DFT results

Formula; Space group; System; Theory; Theoretical band gap [eV]
K3ScF2Cl4; I4/mmm; -; r2SCAN; 4.9
B2 ScRu; Pm-3m; +0.75% biaxial strain in the (001) plane; PW91; 0.0